1. HgZn3S3Se (Cm): Stillinger-Weber (force field) volume 22 Å³/atom
2. Co5NiCu (R3m), (11-20) surface, 4.9 Å film: DFT-r2SCAN work function 4.5 eV
3. In4AlAsSb4 (#1): DFT-r2SCAN lattice constant a 4.514 Å, lattice constant b 6.372 Å, lattice constant c 11.93 Å
4. Rh4Ni (I4/mmm): DFT-r2SCAN density of states within about 0.2 eV of the Fermi level 1.389 states/eV per atom
5. Mg2LaSi2 (I4/mmm), As substituting for Si, 4.17% As: DFT-PBEsol density of states within about 0.4 eV of the Fermi level 0.426 states/eV per atom
6. In8PAs3Sb4 (Cm), Te substituting for Sb (site 2 of 4), 1 in 12: PET-OMat-S (machine-learned potential) substitution energy -0.4 eV
7. In2Ga2S3Se3 (C2), neutral In-on-Ga antisite, 30-atom cell, from the pure elements: PET-OMat-S (machine-learned potential) formation energy -0.1 eV
8. VGa2Al8 (#2), Zn_Ga, 1-in-6 replacement: DFT-PBEsol substitution energy 0.1 eV